At the DFT (PBEsol) level, the Cl_S–H_i pair in 2H-WS2 (2H polytype, at the measured lattice, charge 0, Cs symmetry) shows a bond length H-W (at the defect) of 1.642 Å.